DFT results

Formula  Space group  Case  Theory  Average distance between the defect N atom and 2 neighboring Ga atoms [Å]
indium gallium zinc oxide (InGaZnO4)  P2/m, monoclinic  nitrogen substitutional on oxygen, Cs-symmetry configuration with q = 0, row-wise Ga–Zn order  HSE06 at r2SCAN's lattice  1.916